crystal & space group & theory & colour CIELAB (L*) & colour CIELAB (a*) & colour CIELAB (b*) & colour CIELAB (C*) \\
\hline
Sr$_{3}$Zn$_{2}$In & Cmmm & r2SCAN & 82 & 0.00 & -1 & 1 \\
Er$_{4}$Ni$_{2}$InGe$_{4}$ & C2/m & r2SCAN & 76 & -1 & 3 & 3 \\
BaCaPd2 & Amm2 & r2SCAN & 72 & -1 & 1 & 1 \\
CaRh$_{2}$GaP & I4mm & r2SCAN & 74 & 6 & 6 & 8 \\